DFT results

[hybrid DFT (HSE06)] baddeleyite-type HfO2, defect pair of a N dopant on an O site and a Ta dopant on a Hf site (N(O)–Ta(Hf)), charge -1, spin 1/2, on the O site with 4 Hf at a mean 2.20 Å, about C1 symmetry, nucleus: O with 2 Hf at 2.01 to 2.14 Å and 1 Ta at 2.05 Å, 2.05 Å from the atom with the most spin: ¹⁷O isotropic hyperfine coupling constant = 3.65 MHz, ¹⁷O dipolar hyperfine coupling T (A∥ = a_iso + 2T) = -4.09 MHz, ¹⁷O quadrupole coupling constant = -1.73 MHz, EFG asymmetry (Vxx − Vyy)/Vzz = 0.85, net unpaired spin inside the atomic Voronoi polyhedron = 0.044 electrons, integrated p spin density inside the atomic PAW sphere = 0.007 electrons